First-principles data

Compound	Symmetry	Functional	Result
monoclinic double perovskite Sr<sub>2</sub>SmNbO<sub>6</sub>	-	r²SCAN	⟨q<sub>Bader</sub>⟩(Sr) 1.62 e; ⟨q<sub>Bader</sub>⟩(Sm) 2.16 e; ⟨q<sub>Bader</sub>⟩(Nb) 2.87 e; ⟨q<sub>Bader</sub>⟩(O) -1.38 e
cubic WBe<sub>22</sub>	#227	r²SCAN	⟨q<sub>Bader</sub>⟩(W) -10.41 e